| Formula | Space group | Functional | Remark | m_e* [m0] |
|---|---|---|---|---|
| Mg3ZnSe4 | Cmmm | mBJ | - | 0.28 |
| MoYN₃ | P2₁/m | TASK | - | 0.78 |
| Rb2KTlI4 | P2/m | LAK | doubtful | 0.53 |
| ordered Rb₀.₇₅K₀.₂₅I | Cmmm | GGA-PBEsol | - | 0.32 |
| ordered Cs₀.₂₅K₀.₂₅Rb₀.₅MgSb | I4mm | PBEsol+D3(BJ) | - | 0.25 |
| CdSb₂ | Pna2₁ | LDA | - | 0.10 |
| CuCNTe | P6₃mc | r²SCAN | - | 0.67 |
| Na₂KSbSe₃S | Cm | GGA-PBEsol | - | 0.66 |
| ordered CuAl₀.₅Ga₀.₅SeTe | C2 | r²SCAN+D4 | doubtful | 0.12 |
| SnHfSi2O7 | C2 | GGA-PBEsol | - | 1.16 |
| ZnTa2O6 | C2 | GGA-PBEsol | doubtful | 1.04 |
| Ta₄BiIn₃O₁₆ | P1 | HSE06 | - | 1.25 |
| InSc₂F₇ | Cmmm | r²SCAN+SOC | - | 2.49 |
| InCaNaF₆ | P3 | r²SCAN | - | 0.58 |
| SrTe₃ | P4/mbm | TASK | doubtful: the cell's symmetry or starting geometry may have kept it from a lower structure | 0.23 |
| ordered Cd₀.₅Hg₀.₂₅Zn₀.₂₅S | P-4m2 | GLLB-SC | - | 0.15 |
| Cu3In2AlO6 | C2/m | r²SCAN | - | 0.54 |
| HfGeO4 | I-4m2 | GGA-PBEsol | - | 0.50 |
| VGaO₄ | I-4 | TASK | - | 2.92 |
| CsLiAg2Te2 | P-3m1 | r²SCAN | - | 0.15 |
| Al₂Cd₂ZnTe₆ | P1 | SG4 | - | 0.15 |
| Y₂SH₄ | R-3m | r²SCAN+SOC | - | 0.52 |
| ordered In₀.₂Ga₀.₈As | I-4m2 | r²SCAN+D4 | - | 0.04 |
| Ba4H4At3I | I4mm | r²SCAN | - | 0.50 |
| ordered Ga₀.₅Al₀.₅Sb | I-42d | r²SCAN+rVV10 | - | 0.16 |
| ZnSb2Se | R3m | HSE06+D3(BJ) | - | 0.21 |
| BeZn2CdTe4 | P-42m | TM | - | 0.19 |
| Al3InSe8 | Cm | r²SCAN+D3(BJ) | - | 0.64 |
| ZnCd₅STe₅ | P3m1 | r²SCAN | - | 0.12 |
| K2SeI4 | I4/mmm | WC | - | 0.48 |
| Zn5S2SeTe2 | Cm | TASK | - | 0.18 |
| GaBrI2 | C2/m | rVV10 | - | 0.41 |